Computed values

ωB97M-V/C-PCM//B3LYP-D4 predicts that the Si etch reaction in which OH⁻(aq) accompanied by N(CH3)4⁺(aq) cleaves the Si-Si bond of the model cluster SiF3-SiH3 (3 further explicit waters, etchant at 1 mol/L, its parts already together, associative path) (remark: this method missed its lab check; no saddle was found, so a constrained structure stands in for it) has a G(TS1) − G(separated reactants) for Si–O bond formation with H transfer at 25 °C of 33.7 kJ mol⁻¹. ωB97M-V/SMD//B3LYP-D4 predicts that the aqueous oxidation of the Si-H bond of SiF3-H by H2O2 with F⁻ (3 further explicit waters, etchant at 1 mol/L, its parts already together, multistep oxidation) (remark: this method missed its lab check; no saddle was found, so a constrained structure stands in for it) has a Gibbs energy of activation Δ‡G for TS1 measured from the isolated reactants (formation of the Si-O bond, 25 °C) of 21.1 kJ mol⁻¹. ωB97M-V/C-PCM//B3LYP-D4 predicts that the scission of the Si-N bond of Si(NH2)3-NH2 (a Si3N4 model cluster) by OH⁻ in aqueous solution (1 further explicit water, etchant at 1 mol/L, associative path) (remark: this method missed its lab check; with so few waters the separated reactants lie too high, so the etchant seems too reactive) has a Gibbs energy of activation Δ‡G for TS1 measured from the isolated reactants (formation of the Si-O bond, 25 °C) of 49.9 kJ mol⁻¹, a ΔG of the first intermediate (adduct) vs. separated reactants at 25 °C of 21.2 kJ mol⁻¹, a Gibbs energy ΔG of the 2nd intermediate (addition complex) relative to the infinitely separated reactants at 25 °C of 26.9 kJ mol⁻¹, a G(INT3, adduct) − G(separated reactants) at 25 °C of 23.8 kJ mol⁻¹, a Gibbs free energy of TS3 (Si-N bond cleavage) relative to the separated reactants at 25 °C of 34.8 kJ mol⁻¹ and a relative Gibbs energy of the post-reaction complex (25 °C, separated reactants as zero) of -38.6 kJ mol⁻¹. ωB97M-V/C-PCM//B3LYP-D4 predicts that the aqueous oxidation of the Si-Si bond of Si(SiH3)F2-SiH3 (a cluster model of silicon) by HO2⁻ (4 further explicit waters, etchant at 1 mol/L, multistep oxidation) (remark: this method missed its lab check; no saddle was found, so a constrained structure stands in for it; in ωB97M-V/SMD it lies below a neighboring minimum, so is no barrier from that side) has a Gibbs energy of activation Δ‡G for TS1 measured from the isolated reactants (formation of the Si-O bond, 25 °C) of 18.7 kJ mol⁻¹. DLPNO-CCSD(T)/CBS//B3LYP-D4 plus ωB97M-V/SMD solvation gives the aqueous cleavage of the Si-O bond of Si(CH3)2-O in the ring Si(CH3)2O(SiH2O) (a cluster model of a low-k organosilicate) by F⁻ (3 further explicit waters, etchant at 1 mol/L, associative path) (remark: this method missed its lab check) a Gibbs energy of activation Δ‡G for TS1 measured from the isolated reactants (formation of the Si-F bond, 25 °C) of 39.2 kJ mol⁻¹, a free energy ΔG of the reaction intermediate referenced to infinitely separated reactants (adduct, 25 °C) of 4.2 kJ mol⁻¹, a Gibbs energy at 25 °C of the second transition state, where the silicon–oxygen bond breaks, referenced to infinitely separated reactants of 8.1 kJ mol⁻¹ and a relative Gibbs energy of the post-reaction complex (25 °C, separated reactants as zero) of -63.6 kJ mol⁻¹. ωB97M-V/SMD//B3LYP-D4 predicts that the wet-etch step in which aqueous H3PO4 breaks the Si-N bond of SiH3-NHSiH3 (a cluster representing high-hydrogen-content nitride or polysilazane) (3 further explicit waters, etchant at 1 mol/L, associative path) (remark: this method missed its lab check; no saddle was found, so a constrained structure stands in for it) has a Gibbs energy of activation Δ‡G for TS1 measured from the isolated reactants (formation of the Si-O bond, 25 °C) of 54.0 kJ mol⁻¹. LC-ωPBE-D3(BJ)/SMD//B3LYP-D4 gives OH⁻-mediated In–As bond scission in the InAs model cluster In(OH)2(H2O)-AsH2 in water (2 further explicit waters, etchant at 1 mol/L, hydrolysis) (remark: this method missed its lab check; no saddle was found, so a constrained structure stands in for it; includes the metal's uptake of water; the metal may hold too few waters) a Gibbs free energy of the first transition state (In-O bond formation and In-As bond cleavage) relative to the separated reactants at 25 °C of 60.8 kJ mol⁻¹. DLPNO-CCSD(T)/CBS//B3LYP-D4 plus ωB97M-V/SMD solvation gives the aqueous cleavage of the Si-N bond of SiF3-N(CH3)2 (a cluster model of SiCN) by F⁻ (3 further explicit waters, etchant at 1 mol/L, associative path) (remark: this method missed its lab check; in ωB97M-V/SMD it lies below a neighboring minimum, so is no barrier from that side) a Gibbs energy of activation Δ‡G for TS1 measured from the isolated reactants (formation of the Si-F bond, 25 °C) of 40.5 kJ mol⁻¹, a free energy of the second transition state (formation of the Si–O bond) relative to the isolated reactants at 25 °C of 12.7 kJ mol⁻¹ and a free energy of the third transition state (3 hydrogen transfers) relative to the isolated reactants at 25 °C of 20.7 kJ mol⁻¹. ωB97M-V/SMD//B3LYP-D4 gives Sn–O bond cleavage in Sn(OH)F2-OSn(OH)3 (a cluster model of SnO2) by HF together with H3O⁺ in aqueous solution (3 further explicit waters, etchant at 1 mol/L, its parts already together, a path on which the metal first binds the new group) (remark: this method missed its lab check; the vibrations don't confirm a saddle; includes the metal's uptake of water; the metal may hold too few waters; forms with a further bridge, which can be much lower, were left out) a G(TS1) − G(separated reactants) for Sn–F bond formation with H transfer at 25 °C of -112.0 kJ mol⁻¹. LC-ωPBE-D3(BJ)/SMD//B3LYP-D4 predicts that the cleavage of the Ge-H bond of GeH2(GeH3)-H (a cluster model of germanium) by OH⁻ with N(CH3)4⁺ in aqueous solution (3 further explicit waters, etchant at 1 mol/L, its parts already together, direct path with no adduct) (remark: this method missed its lab check; no saddle was found, so a constrained structure stands in for it) has a Gibbs free energy of the first transition state (Ge-O bond formation and Ge-H bond cleavage) relative to the separated reactants at 25 °C of 114.3 kJ mol⁻¹. ωB97M-V/SMD//B3LYP-D4 predicts that the aqueous cleavage of the Ge-Ge bond of GeH3-GeH3 (a cluster model of germanium) by NH2O⁻ (3 further explicit waters, etchant at 1 mol/L, direct path with no adduct) (remark: this method missed its lab check; the vibrations don't confirm a saddle) has a free energy of activation for step 1 (Ge-Ge bond rupture with Ge-O bond formation) relative to the separate reactants at 25 °C of 83.1 kJ mol⁻¹. r2SCAN-D4/SMD//B3LYP-D4 predicts that cleavage of the Si-C bond in SiF3-CH2Cl by aqueous F⁻, a cluster model for as-deposited and plasma-treated low-k dielectrics (3 further explicit waters, etchant at 1 mol/L, associative path) (remark: this method missed its lab check; no saddle was found, so a constrained structure stands in for it) has a Gibbs energy of activation Δ‡G for TS1 measured from the isolated reactants (formation of the Si-F bond, 25 °C) of 26.5 kJ mol⁻¹.